Simulation summary

trigonal S2SeTeW2 [P3m1, no. 156] | HSE06 | theoretical band gap 0.21 eV
Rb2AcNpTe4 [P2/m] | HSE06 | theoretical band gap 2.01 eV
orthorhombic CaLa2S4 [Pnma, no. 62] | HSE06 | theoretical band gap 2.62 eV [observed: CaLa2S4 (Th3P4 type, I-43d): band gap = 2.7 eV (powder)]
orthorhombic As2InK2Li [Cmce, no. 64] | r2SCAN+rVV10 | theoretical band gap 1.16 eV
trigonal As2KRbZn2 [P-3m1, no. 164] | HSE06 | theoretical band gap 1.16 eV
Rb4AgCu3F12 [I4/mmm] | r2SCAN+U | theoretical band gap 0.55 eV
orthorhombic La2S5ScZn [Cmc21, no. 36] | HSE06 | theoretical band gap 0.00 eV
monoclinic As2Ba3S7 [C2/c, no. 15] | HSE06 | theoretical band gap 2.99 eV
Na2CaHf3O8 [R3m] | r2SCAN | theoretical band gap 4.67 eV
rhombohedral DyKO2 [R-3m, no. 166] | r2SCAN (remark: 4f levels left out) | theoretical band gap 4.48 eV
trigonal Ba3MgO6Pb2 [P-3m1, no. 164] | HSE06 | theoretical band gap 2.89 eV
monoclinic Ca3Cu3O16P4 [P21/c, no. 14] | HSE06 | theoretical band gap 3.88 eV
ThMgCu2Si2 [P-3m1] | HSE06 | theoretical band gap 0.00 eV
monoclinic EuHO2 | HSE06 | theoretical band gap 3.10 eV
tetragonal Ru2Si3 | HSE06 | theoretical band gap 0.87 eV [observed: band gap = 0.44 eV (tetragonal (high-temperature), high-temperature phase, from resistivity, resistivity vs temperature)]
LiTlMnBr6 [P312] | HSE06 | theoretical band gap 1.05 eV
tetragonal Mo14NbW [P4/mmm, no. 123] | r2SCAN | theoretical band gap 0.00 eV
monoclinic BaPaSe4Tl2 [P2/m, no. 10] | HSE06 | theoretical band gap 1.71 eV
B2S3 [Cc] | r2SCAN | theoretical band gap 2.40 eV [observed: B2S3 (phase not stated): band gap = 3.7 eV]
monoclinic AuSb2Se [C2/m, no. 12] | r2SCAN | theoretical band gap 0.00 eV
orthorhombic Al3AmO7Sr [Cmm2, no. 35] | HSE06 | theoretical band gap 3.54 eV
tetragonal Ge2PtRhSr [P4/nmm, no. 129] | r2SCAN | theoretical band gap 0.00 eV
rhombohedral AsISr2 [R-3m, no. 166] | r2SCAN+rVV10 | theoretical band gap 1.72 eV
orthorhombic S4SrTb2 [Pnma, no. 62] | HSE06 (remark: 4f levels left out) | theoretical band gap 2.67 eV [observed: band gap = 2.88 eV (orthorhombic)]